DFT results

Task: estimate the r2SCAN result for bismuth zirconium oxide (Bi₂ZrO₅) (#36).
Answer: polycrystalline shear wave velocity 2.056 km s⁻¹ and elastic Debye temperature θD 262.4 K

Task: estimate the HSE06 result for titanium germanide (TiGe) (#63) (remark: without LO-TO splitting).
Answer: highest phonon wavenumber at q = 0 (without LO–TO splitting) 310 cm^-1

Task: estimate the HSE06 result for In₂CdSiN₄ (#121) (remark: without LO-TO splitting).
Answer: highest phonon wavenumber at q = 0 (without LO–TO splitting) 801 cm^-1

Q: What does PBEsol give for intermetallic Ni₂PtCo (#123) (remark: without LO-TO splitting)?
A: The highest phonon wavenumber at q = 0 (without LO–TO splitting) is 253 cm^-1.

Q: What does HISS+SOC give for Ru₂LaSi₂N (#139)?
A: The calculated VBM–CBM gap is 0.00 eV.

Q: What does PET-OMAD-S (machine-learned potential) give for platinum bismuth telluride (PtBiTe) (#31) (+2.4% uniaxial strain parallel to [001]) (remark: without LO-TO splitting)?
A: The highest phonon wavenumber at q = 0 (without LO–TO splitting) is 157 cm^-1.

Task: estimate the r2SCAN result for Al₃GaN₃P (#38) (under 3 GPa).
Answer: lowest zone-center optical phonon frequency (negative if imaginary) 116.2 cm^-1

Task: estimate the r2SCAN+rVV10 result for intermetallic TaMn₄Pt (#216).
Answer: atomic volume 12.3 Å3/atom

Task: estimate the LAK result for CdSn2As2 (R-3m) (+3% shear strain between [11-20] and [1-100]).
Answer: mean density of states in a window of roughly ±0.2 eV centred on EF 0.257 states/eV per atom

Q: What does r2SCAN give for intermetallic YHfNi (#129)?
A: The atomic volume is 21.5 Å3/atom.

Task: estimate the PBEsol result for SnBaSeTe (#25).
Answer: reciprocal of the direction-averaged inverse hole effective mass 0.137 m_0

Task: estimate the SevenNet-l3i5 (machine-learned potential) result for Heusler SnPd₂Hf (-0.8% (001) biaxial strain).
Answer: atomic volume 18.1 Å3/atom

Task: estimate the PBEsol result for ordered TaNi₂Al₁.₅Ga₁.₅ (#139).
Answer: E_f -0.44 eV/atom

Task: estimate the r2SCAN-L result for intermetallic V₂Pd (#129) (under 4 GPa).
Answer: mean density of states in a window of roughly ±0.2 eV centred on EF 0.891 states/eV per atom

Task: estimate the r2SCAN result for AlCdAsSe (#160).
Answer: average high-frequency dielectric constant 7.460 and zero-frequency electronic refractive index (directional average) 2.731

Task: estimate the r2SCAN result for CdPbCaO₂Br₂ (#8).
Answer: atomic volume 22.1 Å3/atom